Simulation summary

compound; symmetry; case; functional; substitution energy [eV]
cubic Ag1 Au1 Zr6; Pm3̄, no. 200; Ni_Ag, sublattice concentration 1/4; PBEsol; -0.04